Calculated properties

| Formula | Space group | Case | Method | Remark | Result |
|---|---|---|---|---|---|
| Ga2GeSe | I-42d | - | rev-vdW-DF2 | - | density 4.94 g/cm³; energy above competing phases -1 meV/atom |
| Bi2AsS (10-17) surface | R-3m | - | r²SCAN | - | adsorption energy of whole H2O in r2SCAN -0.38 eV |
| Hf3Nb2Ga3 | P63/mcm | - | r²SCAN | - | mean energy of a set of vacancies 3.28 eV |
| MgAuIn | P-62m | - | r²SCAN+rVV10 | - | volume 19.9 Å³/atom |
| Ba3Pb2O7 | I4/mmm | - | r²SCAN | - | net moment 0.00 μB/atom |
| C6H4O4N2 | P21/c | - | r²SCAN+rVV10 | - | shear modulus 6 GPa; Young's modulus 15 GPa |
| CuBe4Cd3Sn8P16 | I-4 | - | r²SCAN | - | density 4.44 g/cm³; energy above competing phases 45 meV/atom; cohesive energy 3.39 eV/atom; states at Fermi level 0.17 per eV per atom |
| K2P3 | Fmmm | - | HSE06+D3 | - | net moment 0.00 μB/atom |
| cubic aluminium nitride | F-43m | - | derived from a search for surface states (r²SCAN) | - | share of the crystal's semilocal gap that the face keeps 84 % |
| HfZr2N4 | Cmc21 | - | r²SCAN | - | net moment 0.00 μB/atom |
| Ca32ZrTi7N32 (111) surface | P1 | - | r²SCAN | may be polar | surface energy 1.26 J/m2 |
| Bi2MgTiO6 | R3 | - | r²SCAN+rVV10 | - | energy of formation -2.33 eV/atom |
| GdNi4B | P6/mmm | - | r²SCAN | - | bulk modulus 171 GPa |
| Zr4MoC5 | R-3m | temperature: 1600 | PET-MAD, by classical dynamics | - | mean linear thermal expansion from 300 K to 1600 K in dynamics under a universal potential 7.8 10⁻⁶/K |
| Ba2ZnO3 | C2/c | interstitial fluorine | the study of a defect (r²SCAN, against HSE06's band edges) | - | defect's formation energy in mid-gap, under the growth that favours it 0.62 eV; mid-gap cost of interstitial F from its element -3.36 eV |
| Bi3InS6 | R3m | - | r²SCAN+rVV10 | - | energy of a vacancy of S in a face 1.13 eV |
| Sc15Ta16SbO64 | C2 | - | HSE | - | calculated band gap 3.74 eV |
| SmPtCd | P-62m | - | r²SCAN | - | volume 22.3 Å³/atom |
| AlB2-type uranium disilicide | - | - | r²SCAN | - | shear modulus 63 GPa; Young's modulus 156 GPa |
| BaRhBi (101) surface | Pnma | slab: large | the study of adsorption in BEEF-vdW (on RPBE's structures) | - | spread of the adsorption energy of C over BEEF-vdW's ensemble 0.28 eV; spread of the adsorption energy of CH3 over BEEF-vdW's ensemble 0.15 eV; spread of the adsorption energy of C less that of CH3 over BEEF-vdW's ensemble 0.30 eV |
| MgNi4O8 | R-3m | - | r²SCAN+U, with HSE06's ε∞ | - | highest vibration at Γ, with the longitudinal shift 683 cm⁻¹ |
| PtCuGe24Si32P6 | P1 | - | r²SCAN | the magnetic order is undecided | largest atomic moment 0.08 μB; magnetisation 0.01 T |
| Co3Ni | P63/mmc | - | r²SCAN | - | elongation of the equilibrium shape 1; flatness of the equilibrium shape 1; share of the equilibrium shape on its main form of face 41 %; mean surface energy of the equilibrium shape 2.516 J/m²; formation energy of a 5 nm particle 0.190 eV per atom; sphericity of the equilibrium shape 0.95 |
| Ba3SrSb2O9 (10-11) surface | P63/m | - | r²SCAN | perhaps lowered by a distortion | surface energy 1.04 J/m2 |
| Ca2NiGe2 | C2/m | - | r²SCAN | - | density 4.58 g/cm³; energy above competing phases 16 meV/atom; cohesive energy 3.95 eV/atom; states at Fermi level 0.44 per eV per atom |
| half-Heusler lanthanum platinum bismuthide | - | - | r²SCAN+rVV10 | - | volume 27.4 Å³/atom |
| Ga7Al8Sb17 | P1 | no spin | HSEsol | - | calculated least direct gap 0.67 eV; density 4.96 g/cm³ |
| Li2BaGeTe4 (211) surface | I-42m | - | r²SCAN | - | surface energy 0.36 J/m2 |
| LiZrCu4 (331) surface | F-43m | - | r²SCAN | - | surface energy 1.68 J/m2 |
| Sc5S3 | Pnma | - | r²SCAN | - | energy of formation -1.40 eV/atom |
| Sr2Ag6In | P-3m1 | - | revTPSS | - | energy of formation -0.16 eV/atom |
| V3AsO (130) surface | Cmcm | - | r²SCAN | - | work function 3.81 eV |